| compound | symmetry | system | theory | result |
|---|---|---|---|---|
| tetragonal In5 Ir1 Zr1 | P4/mmm | neutral point defect V(Ir), supercell size: 28 atoms, reference: pure elements | r2SCAN meta-GGA | E_f 1.21 eV |
| hexagonal Mg1 Pb1 S1 Se1 | P-6m2 | neutral point defect S(Se), periodic cell with 32 atoms | HSE06 hybrid DFT | calculated largest energy gap near the Fermi level 1.232 eV; calculated E_LUMO − E_HOMO 1.232 eV |